Calculated properties

When Pt3PdGe2Si2 in Pm (+3% biaxial strain in the (001) plane, other dimensions held) is calculated with SevenNet-0 (machine-learned potential), the strain energy is 21.88 meV atom⁻¹ and the half-trace of the in-plane stress tensor (compression negative) is 6.827 GPa.